Calculated properties

Q: What does r2SCAN, from the optical spectrum give for Cu7In (Fm-3m, no. 225)?
A: The intraband plasma frequency is 8.00 eV.

Task: estimate the PBEsol, from the optical spectrum result for SmCuAl (P-62m, no. 189) (wavelength: 555, thickness: 10).
Answer: intraband plasma frequency 2.79 eV

Q: What does r2SCAN, from the optical spectrum give for antiperovskite Ti3InN?
A: The intraband plasma frequency is 0.96 eV.

Task: estimate the r2SCAN, from the optical spectrum result for Sm2MgGe2 (P4/mbm, no. 127).
Answer: intraband plasma frequency 2.56 eV

Task: estimate the r2SCAN+rVV10, from the optical spectrum result for Mg6AgIn3 (P21/m).
Answer: intraband plasma frequency 6.26 eV

Q: What does r2SCAN, from the optical spectrum give for Zr3Zn3N (Fd-3m, no. 227)?
A: The intraband plasma frequency is 1.92 eV.

Task: estimate the r2SCAN, from the optical spectrum result for Sc2N (R-3m, no. 166).
Answer: intraband plasma frequency 3.53 eV

Task: estimate the r2SCAN, from the optical spectrum result for Ti5In2Sb (I4/mcm, no. 140) (wavelength: 633, thickness: 10).
Answer: intraband plasma frequency 1.69 eV

Q: What does PBEsol, from the optical spectrum give for Sr2NiSi (R3m) (wavelength: 555, thickness: 200)?
A: The intraband plasma frequency is 2.86 eV.

Task: estimate the r2SCAN, from the optical spectrum result for Ta3In (P4/mmm, no. 123).
Answer: intraband plasma frequency 3.94 eV

Task: estimate the PBEsol, from the optical spectrum result for Ta2Cr2C3 (C2/m) (wavelength: 555, thickness: 200).
Answer: intraband plasma frequency 3.29 eV

Q: What does PBEsol, from the optical spectrum give for BaLa2O2 (I4/mmm, no. 139) (wavelength: 555, thickness: 200)?
A: The intraband plasma frequency is 2.13 eV.

Task: estimate the r2SCAN, from the optical spectrum result for Y3SnSe2 (C2/c, no. 15).
Answer: intraband plasma frequency 3.68 eV

Q: What does r2SCAN, from the optical spectrum give for Ta5NbC6 (C2/m, no. 12)?
A: The intraband plasma frequency is 7.26 eV.

Task: estimate the r2SCAN, from the optical spectrum result for MnRhGe (Ima2, no. 46).
Answer: intraband plasma frequency 2.59 eV

Task: estimate the r2SCAN, from the optical spectrum result for TmCu2Ge2 (I4/mmm) (wavelength: 710, thickness: 10).
Answer: intraband plasma frequency 4.73 eV

Q: What does r2SCAN, from the optical spectrum give for WSi (P4/nmm, no. 129)?
A: The intraband plasma frequency is 3.46 eV.

Task: estimate the r2SCAN, from the optical spectrum result for ScPdGe (P-62m, no. 189).
Answer: intraband plasma frequency 3.71 eV

Q: What does r2SCAN, from the optical spectrum give for Mg2Sn9O13 (C2/m, no. 12)?
A: The intraband plasma frequency is 3.16 eV.

Task: estimate the r2SCAN, from the optical spectrum result for Ca3LaTe4 (Pm-3m, no. 221).
Answer: intraband plasma frequency 2.88 eV

Q: What does r2SCAN+rVV10, from the optical spectrum give for Ag7Sn (Fm-3m)?
A: The intraband plasma frequency is 6.37 eV.

Task: estimate the r2SCAN, from the optical spectrum result for Zr2Co3Ge4 (Cmce, no. 64).
Answer: intraband plasma frequency 2.23 eV

Q: What does r2SCAN, from the optical spectrum give for TiNb3Al2C2 (P3m1)?
A: The intraband plasma frequency is 3.66 eV.

Task: estimate the r2SCAN, from the optical spectrum result for Ti3Si (P42/n).
Answer: intraband plasma frequency 0.98 eV